DFT results

r²SCAN+rVV10 gives Ce3 K4 Se8 Th1 (space group R-3m, #166) a minimum Th–Se interatomic distance of 2.95 Å, a minimum Ce–Se interatomic distance of 2.99 Å and a minimum K–Se interatomic distance of 3.28 Å. r2SCAN gives ordered Sc3In0.5Ga0.5 (space group P4/mmm, #123) an absorption cross section per unit volume of a small sphere in water from 400 to 700 nm of 24 μm²/μm³ and an absorption cross section per unit volume of a small sphere in water from 700 to 1350 nm of 5.2 μm²/μm³. r2SCAN gives Fe1 Ga1 Ru1 Ti1 (space group I-4m2, #119) (remark: metallic, and in good metals electrons carry most of the heat) a K/G of 1.90, a longitudinal elastic wave velocity (vl) of 5.97 km s⁻¹, a speed of sound (transverse waves) of 3.32 km s⁻¹, an average sound velocity of 3.70 km s⁻¹, a θD of 463 K and a theoretical minimum κL of 1.2 W/(m K). r²SCAN+U predicts that B1 Fe1 Mn1 O4 (space group Pnma, #62) has an average volume per atom of 10.2 Å^3/atom. r2SCAN gives Ca4 Pb1 S5 (space group C2/m, #12) a VB1–VB2 splitting of 0.49 eV. r²SCAN+rVV10 gives Cs2P (space group P-1) a local magnetic moment on P of 0.10 μ_B. HSE06 predicts that Cl1 H1 Se1 Zr1 (space group R3m, #160) has a computed bandgap of 2.63 eV. HSE06 predicts that Br6 Ce1 Na1 Sr1 (space group P-31c, #163) has a maximum magnitude of the atomic-sphere moment μ(Ce) of 0.99 μ_B. r2SCAN gives Heusler HoPd2Sn a compression modulus of 123 GPa. r2SCAN gives Cu1 Sc2 Zn5 (space group Cmcm, #63) a principal EFG component Vzz at the Cu site of 3.22 ×10²¹ V/m², an asymmetry parameter of the electric field gradient at Cu of 0.60, a magnitude of the Cu quadrupole coupling constant of 17.1 MHz and a frequency of the uppermost Cu NQR line of 9.06 MHz. r²SCAN+rVV10 predicts that Cs2 H12 N6 Sn1 (space group P-3, #147) has an average volume per atom of 10.8 Å^3/atom. r2SCAN predicts that Ca4 N1 Sn2 (space group I4_1/amd, #141) has an unscreened intraband plasma energy of 1.92 eV, a lowest bare plasma energy over all polarisations of 1.77 eV, a lowest plasmon excitation energy of 11.70 eV, an αs (opaque sample) of 58 %, a visible light transmittance of a 10 nm film of 28 % and a width of the energy range where the principal components of Re ε differ in sign of 0.00 eV. r2SCAN gives Ba3Bi2PaO9 (space group P-3m1) a minimum Pa–O interatomic distance of 2.15 Å, a minimum Bi–O interatomic distance of 2.22 Å and a minimum Ba–O interatomic distance of 3.02 Å. r²SCAN+rVV10 gives Cr1 P1 Se4 (space group C2/m, #12) an in-plane electron effective mass of 0.49 m_e, a me* (DOS) of 0.74 m_e, an effective density of states in the conduction band at room temperature of 1.6e+19 per cm³, a gap to the next-higher conduction band in the same spin channel of 0.12 eV, a hole effective mass mp* of 1.2 m_e and an in-plane hole effective mass of 0.82 m_e. r²SCAN+rVV10 shifted to the HSE06 gap predicts that Cs2 Rh1 S4 V1 (space group Fddd, #70) has a refractive index along the a axis at 589 nm of 3.24, a n (E ∥ b, λ = 589 nm) of 1.91 and a refractive index for 589 nm light polarised parallel to the c-axis of 2.18. r2SCAN gives ordered Ba0.2Ca0.8Au (space group P4/mmm, #123) an ωp of 5.08 eV, an RMS Fermi velocity of 6.24 ×10⁵ m/s, a product of electrical resistivity ρ and carrier mean free path λ of 13.2 ×10⁻¹⁶ Ω m², a min. plasma freq. of 4.40 eV, a maximum plasma frequency of 5.39 eV and a ρ0λ along the best axis of 11.7 ×10⁻¹⁶ Ω m². r²SCAN shifted to the HSE06 gap with spin–orbit coupling gives cubic perovskite PbHfO3 a photon energy hν at the 10 per micron onset of direct absorption of 3.70 eV, a linear absorption coefficient (direct transitions, 589 nm) of 0.00 per μm and a theoretical maximum power conversion efficiency of a 0.5 μm thick solar cell from direct absorption of 3.3 %. r2SCAN predicts that Al4 Co5 Fe1 (space group P4/mmm, #123) has a mean Bader effective charge QB of Fe of 0.30 e, a mean Bader effective charge QB of Co of -1.66 e and a mean Bader effective charge QB of Al of 1.99 e. r2SCAN gives As1 Cu1 Hf2 (space group P2_1/m, #11) a G of 88.1 GPa, a tensile modulus of 222 GPa, a negative ratio of transverse to axial strain of 0.26, a mass density of 11.8 g/cm^3, an incompressibility K of 153 GPa and a universal elastic anisotropy index of 0.40. r2SCAN predicts that La6NiSn2 (space group Fm-3m) has an ωp of 2.98 eV, an RMS Fermi velocity of 3.44 ×10⁵ m/s and a product of electrical resistivity ρ and carrier mean free path λ of 20.4 ×10⁻¹⁶ Ω m². r2SCAN predicts that B1 Hf1 Rh2 Ru1 (space group P4/mmm, #123) has a B 2p orbital occupancy per atom of 2.4 and a barycentre of the filled part of the B 2p band referenced to the Fermi energy of -4.94 eV. r2SCAN gives Al4 Ge2 La1 Ru1 (space group P4/mmm, #123) an ε2 at 3 eV excluding the intraband (Drude) term of 16 and an ε2 at 5 eV excluding the intraband (Drude) term of 9.0. r2SCAN gives Ga1 Pt9 Sc2 (space group P4/mmm, #123) a formation energy of -0.90 eV atom⁻¹. r2SCAN gives Ag2 In5 La4 (space group P2/m, #10) an average volume of lanthanum atoms by Bader partitioning of 24.9 Å3, an average volume of silver atoms by Bader partitioning of 25.8 Å3 and an average volume of indium atoms by Bader partitioning of 31.4 Å3.